With r2SCAN, we obtain for Ti8Nb2Os [C2/m] a formation energy per atom of -0.13 eV atom⁻¹.
With r2SCAN, we obtain for the (01-11) surface of Sm3Mg2Al [P-3m1] an E_vac − EF of 3.29 eV.
With DD-r²SCANH with spin-orbit coupling, we obtain for KSn3As3 [Pnma] a minimum direct energy gap less the fundamental gap with the dielectric-dependent hybrid DD-r²SCANH of 0.22 eV.
With DD-r²SCANH with spin-orbit coupling, we obtain for ZnMoO4 [P2/c] a minimum direct energy gap less the fundamental gap with the dielectric-dependent hybrid DD-r²SCANH of 0.02 eV.